DFT results

## InAlSb2 (P-4m2), Sb vacancy, in the growth that favours it most
r2SCAN+rVV10 with HSE06 band edges results
remark: further charges may be stable
defect formation energy with EF halfway between the VBM and CBM: 2.60 eV

## monoclinic CaN2F2 (C2/m, monoclinic), (001) surface, top layer N, then N, from the bulk band edges
r2SCAN+rVV10 results
ionisation energy: 9.19 eV

## rhombohedral Al4B6O15 (R3, rhombohedral), magnesium atom occupying an aluminum lattice site, Wyckoff site 3a, x = 0, y = 0, z = 0
r2SCAN with HSE06 band edges results
remark: further charges may be stable
trap level Et − Ev (1-/0): 1.89 eV
trap depth Ec − Et (1-/0): 5.87 eV

## bixbyite In2O3 (Ia-3, cubic), silicon-titanium pair (Si_In–Ti_In)
hybrid DFT (HSE06) results
trap level Et − Ev (2+/3+): 0.24 eV
trap depth Ec − Et (2+/3+): 2.37 eV

## triclinic Ba3(VO)2(PO4)4 (P-1, triclinic), barium vacancy, 2i site at (0.42, 0.79, 0.41)
r2SCAN with HSE06 band edges results
remark: further charges may be stable
no-phonon line energy for electron trapping by the defect in charge state -1: 1.74 eV
dFC (electron capture, initial charge state -1): 1.14 eV
mean phonon energy ħω for electron capture at q = -1: 73 meV
lower bound on the HR factor for electron capture at charge -1: 15.6
classical electron capture barrier for charge state -1: 0.08 eV

## tetragonal SeO2 (P42/mbc, tetragonal), (100) surface, top layer O, then SeO2, from the bulk band edges
hybrid DFT (HSE06) results
electron affinity (EA): 4.17 eV

## triclinic MgS2O7 (P-1, triclinic), magnesium vacancy, Wyckoff site 1a, x = 0, y = 0, z = 0
r2SCAN with HSE06 band edges results
remark: further charges may be stable
N_unpaired (q = -1): 1
N_unpaired (q = -2): 0.00

## Gd2Ti1.5Ru0.5O7 (Fd-3m, cubic), substitutionally disordered alloy
DFT (r2SCAN) results
mean atomic volume: 12.0 Å^3/atom

## chalcopyrite BeSiAs2, pair of Be_Si and Si_Be antisite defects, charge: 0
DFT (r2SCAN) results
energy cost of swapping two nearby atoms: 0.99 eV

## tetragonal ErBi2O4Cl (P4/mmm, tetragonal), chromium atom occupying an erbium lattice site
r2SCAN with HSE06 band edges results
remark: 4f levels left out
trap level Et − Ev (2+/3+): 0.23 eV
trap depth Ec − Et (2+/3+): 2.22 eV
trap level Et − Ev (1+/2+): 0.95 eV
trap depth Ec − Et (1+/2+): 1.50 eV
trap level Et − Ev (0/1+): 1.15 eV
trap depth Ec − Et (0/1+): 1.30 eV

## tetragonal Bi2OS2 (P4/nmm, tetragonal), oxygen vacancy, at the chemical potential limit most favorable to the defect
r2SCAN+rVV10 with HSE06 band edges results
remark: further charges may be stable
defect formation energy with EF halfway between the VBM and CBM: -0.01 eV

## tetragonal Ti2VO6 (P42/mnm, tetragonal), (101) surface, top layer O, then V, from the bulk band edges
r2SCAN+U results
electron affinity (EA): 5.10 eV

## triclinic Gd3(BO3)S3 (P-1, triclinic), (001) surface, top layer S, then S and Gd
DFT (r2SCAN) results
on-site magnetic moment μ of the outermost Gd atoms: 6.90 Bohr magnetons

## columbite-type ZnV2O6, self-trapped electron polaron
DFT (r2SCAN) results
E_trap: 0.35 eV
level position below the CBM: 0.95 eV
strain energy of the distorted lattice: 0.60 eV
barrier height for site-to-site hopping: 0.10 eV

## monoclinic Nb3O5 (Cc, monoclinic), (112) surface, top layer 5 O, then 6 Nb, from the bulk band edges
DFT (r2SCAN) results
ionisation energy: 4.24 eV

## orthorhombic Mg2AsN3 (Cmc21, orthorhombic), hole trapped by its own lattice distortion
DFT (r2SCAN) results
E_trap: 0.11 eV
trap level above the valence band edge: 0.90 eV
strain energy of the distorted lattice: 0.79 eV
barrier height for site-to-site hopping: 0.05 eV